formula  symmetry  theory  bulk modulus [GPa]
Ba1 Ge1 O4 Sr1  P2₁/m  PBEsol  57
Co4 Hf5 Zr1  P4/mmm  PET-OMat-S (machine-learned potential)  135